Within DFT (PBEsol), Y2ScIn3N6 [C2, no. 5] is found to have a calculated lowest direct bandgap of 1.374 eV.

Al2PSb [R3m] was studied in HSE06@PBE, where its calculated lowest direct bandgap equals 0.998 eV.

ordered ZnS0.5Se0.5 [P-4m2, no. 115] was studied in DFT (PBE), where its calculated lowest direct bandgap equals 1.475 eV.

ZrGeO4 [Cmmm, no. 65] (ε = +3% along [100], all other strain components zero) was studied in HSE06@PBE, where its calculated lowest direct bandgap equals 3.019 eV.

CdAs2O6 [P-31m, no. 162] was studied in DFT (PBE), where its calculated lowest direct bandgap equals 2.213 eV.

GeSi5C6 [P31m, no. 157] (biaxially strained by +0.5% in the (10-10) plane) was studied in PBE+D3(BJ), where its calculated lowest direct bandgap equals 2.358 eV.

Within GW (G₀W₀@LDA), Al3SbAs2 [P3m1, no. 156] is found to have a calculated lowest direct bandgap of 0.993 eV.

LiMg6GaO8 [P4/mmm, no. 123] (ε = +2% along [110], all other strain components zero) was studied in DFT (PBE), where its calculated lowest direct bandgap equals 2.710 eV.